Computed values

1. an O vacancy holding one H in amorphous In-Ga-Zn oxide (In:Ga:Zn = 3:1:2), mean over sites: HISS (remark: a learned potential made the glass; not checked against measurements; leaves out levels buried in the valence band, so may be too shallow; some of its traps are shallow in r2SCAN, and may ionise in a larger cell) E_KS − E_CBM for the filled defect level, q = -1 -1.06 eV